First-principles data

When Y₃Pt₂Ni₃ in No. 189 is calculated with TPSS (remark: doubtful: it includes the strain energy of another functional's geometry), the formation enthalpy is -0.67 eV per atom.
We ran GGA-PBEsol on Ru₅Ni₃ in No. 229 and found that its average volume per atom is 12.5 A^3/atom.
We ran PET-OMat-S (machine-learned potential) on ordered Ba₂Sn₀.₇₅Ge₀.₂₅P₂ in No. 1 (-0.8% (001) biaxial strain) and found that its average volume per atom is 31.8 A^3/atom.
We ran SCAN on PbSn2Te3 in P-3m1 (remark: doubtful: it includes the strain energy of another functional's geometry) and found that its formation enthalpy is -0.26 eV per atom.
We ran GGA-PBEsol on Mo₃Ga₄ in No. 71 and found that its mass density is 9.080 g/cm³, its mean nearest-neighbour (NN) spacing is 2.553 Å, its cell length a is 2.686 Å, its lattice parameter b is 4.418 Å, its c-axis lattice parameter is 17.47 Å and its first-shell ⟨d⟩ at the Mo site is 2.782 Å.
When LiCoC₄O₄ in No. 215 (external pressure of 6 GPa) is calculated with DD-RSH-CAM, the calculated energy band gap is 7.48 eV.
When ordered Cd₀.₆Zn₀.₄Se in No. 44 is calculated with SevenNet-0+D3(BJ) (machine-learned potential), the average volume per atom is 26.2 A^3/atom.
We ran r²SCAN on Mg₂Co₂Si in No. 127 and found that its average volume per atom is 14.0 A^3/atom.
We ran MN15-L on ordered Zr₀.₅Ti₀.₅Si₂ in No. 2 (strained +3% in shear between [100] and [010]) and found that its density of states N(E) averaged over approximately EF ± 0.4 eV is 0.276 states/eV per atom.
When Be₂HgZn₂Se₅ in No. 160 is calculated with GGA-PBEsol, the conduction-band effective mass is 0.11 m₀.
When Si₅Ge₆C in No. 6 is calculated with r2SCAN+SOC, the average volume per atom is 19.6 A^3/atom.
We ran r²SCAN on PdAg in No. 11 and found that its bulk modulus is 138 GPa.
We ran GGA-PBEsol on Mn5Fe2Pt3 in P4/mmm and found that its formation enthalpy is -0.06 eV per atom.
We ran GGA-PBEsol on Zr₆AlGa₂N₃ in No. 12 and found that its formation enthalpy is -1.21 eV per atom.
When Pt₃Cu₂ in No. 166 is calculated with r2SCAN+SOC, the formation enthalpy is -0.05 eV per atom.
When Ta3Nb2CrC6 in P3m1 is calculated with r²SCAN, the density of states N(E) averaged over approximately EF ± 0.4 eV is 0.305 states/eV per atom, the spin polarization near the Fermi level is -1.61 % and the largest on-site spin moment is 2.177 Bohr magnetons.
When Ag3Cu3Sn2 in Pmmm is calculated with r²SCAN, the softest optical mode frequency at q = 0 (negative if unstable) is 56.07 cm-1.
We ran GGA-PBEsol on LiSeAsO in No. 8 and found that its hole effective mass mh* harmonically averaged over directions is 0.186 m₀.
When Sr2IrPtGa4 in Amm2 (+1.5% biaxial strain in the (001) plane) is calculated with LDA, the density of states N(E) averaged over approximately EF ± 0.2 eV is 0.435 states/eV per atom.
When beta-TaNO in No. 14 (strained +2.25% in shear between [001] and [010]) is calculated with r2SCAN+rVV10, the energy relative to the unstrained structure is 1.979 meV atom⁻¹ and the shear stress τ is 2.653 GPa.
When HfPdNiGa in No. 216 is calculated with GGA-PBEsol, the formation enthalpy is -0.63 eV per atom.
We ran WC on TiFePt₂ in No. 139 and found that its average volume per atom is 14.1 A^3/atom.
When Ag₃Sn in No. 194 (-0.8% (101̄0) biaxial strain) is calculated with r²SCAN (remark: doubtful), the density of states N(E) averaged over approximately EF ± 0.2 eV is 0.262 states/eV per atom.
When Ga₃In₃As₄Sb₂ in No. 156 is calculated with PET-OMAD-S (machine-learned potential), the average volume per atom is 27.4 A^3/atom.
We ran GGA-PBEsol on ordered EuS₀.₅Te₀.₅ in No. 26 and found that its bulk modulus is 40 GPa.
We ran r²SCAN on Hf12Te3S in P1 (+3.6% biaxial strain in the (001) plane) and found that its cell length a is 5.669 Å, its lattice parameter b is 8.600 Å, its c-axis lattice parameter is 8.176 Å, its mass density is 11.94 g/cm³, its mean nearest-neighbour (NN) spacing is 2.821 Å and its d_min(Hf–first shell) is 2.659 Å.
When Nb₈Ga in No. 139 is calculated with r²SCAN, the density of states N(E) averaged over approximately EF ± 0.2 eV is 0.988 states/eV per atom, the c11 is 186.3 GPa, the c12 is 186.8 GPa, the c13 is 144.6 GPa, the c33 is 222.6 GPa and the c44 is 36.56 GPa.
When Ti3Co3Al2 in R32 is calculated with HSE, the formation enthalpy is -0.15 eV per atom.
We ran GGA-PBEsol on Fe₂PtNi₃ in No. 123 (-1.6% (001) biaxial strain) and found that its cell length a is 2.523 Å, its c-axis lattice parameter is 10.77 Å, its mass density is 11.69 g/cm³, its mean nearest-neighbour (NN) spacing is 2.487 Å, its d_min(Pt–first shell) is 2.523 Å and its d_max from Pt to its first coordination shell is 2.636 Å.
We ran PET-OMat-S (machine-learned potential) on GaB4Sb3P2 in R3m (remark: without LO-TO splitting) and found that its ω_max(Γ) is 752 cm-1.
When La2Au6Al in P-3m1 (-0.8% uniaxial strain along [0001]) is calculated with HSE, the density of states N(E) averaged over approximately EF ± 0.2 eV is 0.358 states/eV per atom, the energy relative to the unstrained structure is 0.311 meV atom⁻¹ and the tension-positive uniaxial stress is -0.544 GPa.
When stannite Cu2CdSiTe4 in I-42m (-2.4% biaxial strain in the (110) plane) is calculated with PET-OMat-S (machine-learned potential), the energy relative to the unstrained structure is 8.621 meV atom⁻¹ and the average in-plane stress (σxx + σyy)/2 (tensile > 0) is -2.053 GPa.